* MgZnSnO4 [Imma, No. 74]: HSE06 theoretical electronic band gap 3.94 eV
* K2Ge2Se5 [P2_1/m, No. 11]: HSE06 theoretical electronic band gap 2.93 eV
* TmMoO4 [C2/c]: r2SCAN+U (remark: 4f levels left out) theoretical electronic band gap 1.18 eV
* FeSe2O5 [Pbcn]: HSE06 theoretical electronic band gap 2.83 eV